Calculated properties

* (11$\bar{2}$0) NiRh$_3$Ru$_4$ surface (P$\bar{6}$m2), 6.7 Å film: MACE-MPA-0 (machine-learned potential) surface energy per unit area 2.8 J m⁻²
* (010) SnPdS surface (Pca2$_1$), 6.1 Å film: DFT (PBEsol) surface energy per unit area 1.0 J m⁻²
* (10$\bar{1}$0) RhPdSe$_3$ surface (R$\bar{3}$), 7.3 Å film: optB88-vdW (remark: doubtful: it includes the strain energy of another functional's geometry) surface energy per unit area 0.8 J m⁻²
* (11$\bar{2}$0) ZnLi$_4$N$_2$ surface (R$\bar{3}$m), 3.6 Å film: HSE06 hybrid DFT surface energy per unit area 0.7 J m⁻²